First-principles data

TaAgCo4 in F-43m, on the lattice of TaRhCo4 | PBEsol | calculated electronic band gap: 0.00 eV
Pd2Ni2GeSi in P4mm | LAK | calculated electronic band gap: 0.00 eV
KLiTe in P-6m2 | TPSSh | calculated electronic band gap: 2.93 eV
Ti2PtN in R-3m | HISS | calculated electronic band gap: 0.00 eV